DFT results

- vanadium on Mo's site beside O on Te's site in free-standing monolayer 2H-MoTe2: hybrid DFT (HSE06) (remark: such sites, shapes and spins missed their lab check) q_Bader(O), charge state -1 -1.17 e, nearest-neighbor V–O distance in charge state -2 1.96 Å, q_Bader(V), charge state -2 1.27 e, nearest-neighbor O–V distance in charge state -2 1.96 Å, q_Bader(O), charge state -2 -1.17 e
- Al4Sb3As (P-43m), O on As's site, an ordered alloy: r2SCAN+rVV10 Bader charge of the O atom in charge state +1 -1.79 e, Bader charge of the O atom in charge state -1 -1.83 e